Task: estimate the DFT (r2SCAN) result for triclinic KAg2GeF8 (P-1).
Answer: electrons per atom (filled shells, Ge 4p) 0.7, band centre from the valence band top (filled shells, Ge 4p) -5.96 eV, electrons per atom (filled shells, F 2p) 5.6 and band centre from the valence band top (filled shells, F 2p) -3.68 eV

Task: estimate the DFT (r2SCAN) result for tetragonal CaYMgAl (P4mm).
Answer: electrons per atom (filled shells, Y 4d) 2.4, band centre from the Fermi level (filled shells, Y 4d) -1.45 eV, electrons per atom (filled shells, Al 3p) 2.7 and band centre from the Fermi level (filled shells, Al 3p) -1.63 eV

Q: What does r2SCAN+rVV10 give for hexagonal Sr6PdBi2 (P-62m)?
A: The electrons per atom (filled shells, Pd 4d) is 9.7, the band centre from the Fermi level (filled shells, Pd 4d) is -2.63 eV, the electrons per atom (filled shells, Bi 6s) is 1.9, the band centre from the Fermi level (filled shells, Bi 6s) is -10.85 eV, the electrons per atom (filled shells, Bi 6p) is 4.9 and the band centre from the Fermi level (filled shells, Bi 6p) is -2.35 eV.

Task: estimate the r2SCAN+rVV10 result for hexagonal TlV3O6(SeO3)2 (P6_3).
Answer: electrons per atom (filled shells, Tl 6s) 1.9, band centre from the valence band top (filled shells, Tl 6s) -2.31 eV, electrons per atom (filled shells, Tl 6p) 0.4, band centre from the valence band top (filled shells, Tl 6p) -2.96 eV, electrons per atom (filled shells, V 3d) 2.9 and band centre from the valence band top (filled shells, V 3d) -3.25 eV

Q: What does r2SCAN+U+rVV10 give for CoSn2F6·6H2O (P-1)?
A: The electrons per atom (filled shells, Co 3d) is 7.2, the band centre from the valence band top (filled shells, Co 3d) is -1.95 eV, the electrons per atom (filled shells, Sn 5s) is 1.7, the band centre from the valence band top (filled shells, Sn 5s) is -3.05 eV, the electrons per atom (filled shells, Sn 5p) is 0.9 and the band centre from the valence band top (filled shells, Sn 5p) is -3.01 eV.

Task: estimate the r2SCAN+rVV10 result for C16H14O2S (P-1).
Answer: electrons per atom (filled shells, S 3p) 3.8 and band centre from the valence band top (filled shells, S 3p) -3.10 eV

Q: What does DFT (r2SCAN) give for PrC6N9 (Cmcm)?
A: The electrons per atom (filled shells, Pr 5d) is 1.2, the band centre from the valence band top (filled shells, Pr 5d) is -4.07 eV, the electrons per atom (filled shells, C 2p) is 2.1, the band centre from the valence band top (filled shells, C 2p) is -4.51 eV, the electrons per atom (filled shells, N 2p) is 3.7 and the band centre from the valence band top (filled shells, N 2p) is -3.36 eV.

Q: What does r2SCAN+U give for rhombohedral MnZr(BO3)2 (R-3)?
A: The electrons per atom (filled shells, O 2p) is 5.0 and the band centre from the valence band top (filled shells, O 2p) is -3.94 eV.

Task: estimate the DFT (r2SCAN) result for rhombohedral UCoH6 (R-3m).
Answer: electrons per atom (filled shells, U 6d) 2.1, band centre from the Fermi level (filled shells, U 6d) -5.24 eV, electrons per atom (filled shells, U 5f) 3.2, band centre from the Fermi level (filled shells, U 5f) -0.51 eV, electrons per atom (filled shells, Co 3d) 7.9 and band centre from the Fermi level (filled shells, Co 3d) -3.03 eV

Q: What does DFT (r2SCAN) give for orthorhombic W3Mo5 (Amm2)?
A: The electrons per atom (filled shells, W 5d) is 4.8, the band centre from the Fermi level (filled shells, W 5d) is -3.12 eV, the electrons per atom (filled shells, Mo 4d) is 5.2 and the band centre from the Fermi level (filled shells, Mo 4d) is -3.04 eV.

Q: What does r2SCAN+rVV10 give for Sc2SbTe (R3m)?
A: The electrons per atom (filled shells, Te 5s) is 1.7, the band centre from the Fermi level (filled shells, Te 5s) is -12.29 eV, the electrons per atom (filled shells, Te 5p) is 4.7 and the band centre from the Fermi level (filled shells, Te 5p) is -3.93 eV.

Q: What does DFT (r2SCAN) give for hexagonal Hf3Zr3NiSn2 (P-62m)?
A: The electrons per atom (filled shells, Sn 5s) is 1.3, the band centre from the Fermi level (filled shells, Sn 5s) is -7.87 eV, the electrons per atom (filled shells, Sn 5p) is 3.0 and the band centre from the Fermi level (filled shells, Sn 5p) is -2.68 eV.

Task: estimate the DFT (r2SCAN) result for tetragonal Ca2LaSn (P4/mmm).
Answer: electrons per atom (filled shells, La 5d) 2.7, band centre from the Fermi level (filled shells, La 5d) -1.45 eV, electrons per atom (filled shells, La 4f) 0.1, band centre from the Fermi level (filled shells, La 4f) -1.01 eV, electrons per atom (filled shells, Sn 5s) 1.6 and band centre from the Fermi level (filled shells, Sn 5s) -7.21 eV

Q: What does r2SCAN+rVV10 give for tetragonal Ca5Bi3F (I4/mcm)?
A: The electrons per atom (filled shells, Bi 6s) is 1.8, the band centre from the valence band top (filled shells, Bi 6s) is -10.58 eV, the electrons per atom (filled shells, Bi 6p) is 4.9, the band centre from the valence band top (filled shells, Bi 6p) is -2.05 eV, the electrons per atom (filled shells, F 2p) is 5.8 and the band centre from the valence band top (filled shells, F 2p) is -8.11 eV.

Task: estimate the DFT (r2SCAN) result for NiPt4Cu (P4/mmm).
Answer: electrons per atom (filled shells, Ni 3d) 8.7, band centre from the Fermi level (filled shells, Ni 3d) -2.29 eV, electrons per atom (filled shells, Pt 5d) 9.0, band centre from the Fermi level (filled shells, Pt 5d) -3.31 eV, electrons per atom (filled shells, Cu 3d) 9.7 and band centre from the Fermi level (filled shells, Cu 3d) -2.40 eV

Task: estimate the DFT (r2SCAN) result for V2Mn4Ga3 (P-3m1).
Answer: electrons per atom (filled shells, Ga 4p) 2.7 and band centre from the Fermi level (filled shells, Ga 4p) -3.65 eV